| compound | symmetry | system | theory | result |
|---|---|---|---|---|
| Rh4MnMg3 (102) surface | Pmmm, no. 47 | - | DFT-r2SCAN | γ_surf 2.03 J m-2 |
| Zn5Te4S | R3m, no. 160 | - | DFT-r2SCAN | ΔHf -0.60 eV/atom |
| Ni3CuO6 | R3, no. 146 | - | DFT-r2SCAN | cell volume per atom 9.0 A^3/atom |
| Bi24O41P2 | P222, no. 16 | - | DFT-r2SCAN | rigidity modulus 29 GPa; E-modulus 74 GPa |
| Nb3ZrO6 | R-3, no. 148 | gap: HSE06, wavelength: 589, thickness: 500 | an independent-particle absorption spectrum (r2SCAN, shifted to HSE06's gap) | theoretical energy of the absorption threshold above the fundamental gap 0.25 eV; refractive index n (λ = 589 nm) 3.06; birefringence at 589 nm 0.080 |
| Pr5Os2Ag | I4/mcm | - | DFT-PBEsol | rigidity modulus 12 GPa; E-modulus 34 GPa |
| PtZnNa2O4 | P2/m, no. 10 | - | DFT-r2SCAN | ΔHf -1.39 eV/atom |
| Mo7Ta | C2/m, no. 12 | - | DFT-r2SCAN | ΔHf -0.07 eV/atom |